Q: What does DD-PBE0 give for N occupying the oxygen site in amorphous 2:2:1 In-Ga-Zn oxide (oxygen position formerly bound to one gallium (1.79 Å) and two indium atoms (2.10, 2.12 Å)) (remark: a learned potential made the glass; not checked against measurements, and a related check on crystals missed; one site in one model)?
A: The (+/−) thermodynamic transition level below the conduction band edge is 1.55 eV and the (+/−) thermodynamic transition level above the valence band edge is 2.15 eV.

Q: What does r²SCAN with semicore states give for an O atom (bonded to 1 In, 1 Ga and 1 Zn at 1.82 to 2.11 Å) in In-Ga-Zn oxide (amorphous, 1:3:2 metal atomic ratio) (defect-free, melt-quenched sample 5) (remark: such values missed their lab check; a learned potential made the glass)?
A: The ¹⁷O quadrupole coupling constant (C_Q) is 5.22 MHz.

Q: What does LAK on r²SCAN geometries give for an O atom (bonded to 2 In and 2 Zn; 3.20 Å from the defect) at an O vacancy (charge +2; the missing O was bonded to 2 In and 2 Zn; nearest metals In at 2.2 Å, Zn at 2.3 Å, Zn at 2.4 Å, In at 2.5 Å and In at 3.4 Å) in In-Ga-Zn oxide (amorphous, 4:2:3 metal atomic ratio) (remark: such values missed their lab check; a learned potential made the glass)?
A: The ¹⁷O quadrupole coupling constant (C_Q) is 2.67 MHz.

Q: What does r²SCAN+rVV10 give for polar orthorhombic (Pca21) Hf0.5Zr0.5O2 with Ce on 6.25% of the cation sites ((111) film at +1% biaxial strain, one quasi-random Hf15Zr15Ce2O64 cell) (remark: not checked against measurements)?
A: The unit-cell edge length a is 5.290 angstrom, the lattice constant b is 5.092 angstrom and the unit-cell parameter c is 5.110 angstrom.

Q: What does DFT-r2SCAN give for an O atom (bonded to 3 In and 1 Zn; 2.83 Å from the defect) at an O vacancy holding one H (charge +1; as H on metal; the missing O was bonded to 4 In; nearest metals In at 2.1 Å, In at 2.2 Å, In at 2.3 Å, In at 2.6 Å and In at 3.5 Å) in In-Ga-Zn oxide (amorphous, 10:1:1 metal atomic ratio) (remark: such values missed their lab check; a learned potential made the glass)?
A: The ¹⁷O quadrupole coupling constant (C_Q) is -2.71 MHz and the η (EFG) is 0.56.

Q: What does rev-vdW-DF2 give for the SiF/C54-TiSi2(131) adlayer (Si/Ti-terminated substrate, axes a < b < c) (periodic surface cell of 1.11 square nanometres) (remark: at best metastable in rev-vdW-DF2)?
A: The surface work function at 0.9 adsorbates/nm² is 4.73 eV and the mean Bader partial charge summed over each adsorbate, at 0.9 adsorbates per square nanometer is -0.38 e.

Q: What does r²SCAN on r²SCAN+rVV10 geometries give for a C atom (in C2H6N; bonded to 3 H and N; one of 2 alike) of the adsorbed product of the step SiMe3(NMe2) → SiMe3* + NMe2* on bare InP(110) surface (at a coverage of 0.68/nm²) (remark: the product may have lower forms)?
A: The C Bader charge (ground state) is 0.44 e, the final-state Bader charge of C, including the core-hole charge is -0.77 e and the increase in the adsorbate's Bader electron population with the core hole (an overestimate of the charge transfer) is 0.23.

Task: estimate the DFT-HSE06 result for a fluorine-for-oxygen substitution complexed with an aluminum-for-lanthanum substitution in hexagonal lanthanum(III) oxide (P-3m1) (most favourable atomic arrangement for each defect charge) (remark: the supercell may bias an open shell's anisotropy; unreliable, as a carrier is only weakly bound; not checked against measurements).
Answer: algebraically smallest eigenvalue of P_ij, the elastic dipole tensor, in the 0 charge state (positive if the crystal expands) -7.1 eV, second-largest principal component of the elastic dipole tensor for charge state 0 (positive if the defect expands the lattice) -4.6 eV and elastic dipole tensor, max. principal value (q = 0, > 0 for expansion) 2.9 eV